crystal  system  method  remark  result
the gas-phase dissociation YCl3(NH3)⁻ → YCl2(NH3)⁻ + Cl  -  ωB97M-V//ωB97X-D3(BJ)  not checked against measurements  dissociation energy at 0 K 5.31 eV
H interstitial in amorphous In-Ga-Zn-O (In:Ga:Zn = 10:1:1)  N = 177 atoms, sample 3  DD-PBE0  a learned potential made the glass; the activation energy is too high, to judge by measurements  long-range migration barrier from the lowest-energy site, charge state +1 1.36 eV
Rh(cyclo[C(CHCH3)CHCHCHCH]) adsorbed on Rh(111) precovered with 4.0 N per nm²  A = 1.01 nm²  RPBE//rev-vdW-DF2  the same calculation in rev-vdW-DF2 missed its lab check on clean surfaces  formation energy E_f with respect to solid rhodium and gaseous CH4 and H2 8.54 eV
the gas-phase ion-pair formation e⁻ + SnF4(thf) → SnF4⁻ + THF⁺ + e⁻  thf: tetrahydrofuran  B2GP-PLYP-D3(BJ)//ωB97X-D3(BJ)  not checked against measurements  thermodynamic threshold energy at 0 K 7.97 eV
amorphous MoO3 with 4.1 OH per nm² (a model of molybdenum's native oxide)  reaction Hf(NMe2)4 → Hf(NMe2)3* + NMe2* (Hf(NMe2)4 = tetrakis(dimethylamido)hafnium) at a full inhibitor layer of ethanol (bound by EtOH + OH* → C2H5O* + H2O; 3.4 per nm²), less one molecule per cell,, 1.46 nm² cell  rev-vdW-DF2//r2SCAN+rVV10  not checked against measurements; a structure isn't fully relaxed; from a constrained structure, not a true saddle; its electronic state is in doubt; one patch of a glass that a learned potential made  ΔE‡ (from the adsorbed state) 0.31 eV
the reaction CH3CH2CH3* → CH3CH2CH2* + H* on Si-terminated Mo3Si(110)  -  RPBE//rev-vdW-DF2  not checked against measurements  reaction energy with each species adsorbed separately 0.48 eV
amorphous In-Ga-Zn oxide (In:Ga:Zn = 4:1:1)  O atom (bonded to 3 In and 1 Ga at 1.94 to 2.25 Å), defect-free, quenched sample 1  r2SCAN  such values missed their lab check; a learned potential made the glass  ¹⁷O C_Q 1.64 MHz; EFG asymmetry parameter η 0.35
8-formula-unit SrTiO3 perovskite supercell with 4 Ca substituted for Sr  one quasi-random cell, (001) film at +2% biaxial strain, space group Pm  PBEsol  not checked against measurements; for one orientation of the dopants  frequency of the lowest optical mode at Γ in the 40-atom cell without LO-TO splitting 45 cm⁻¹; highest optic-mode wavenumber at the Brillouin-zone centre (cell of 40 atoms, LO–TO splitting omitted) 804 cm⁻¹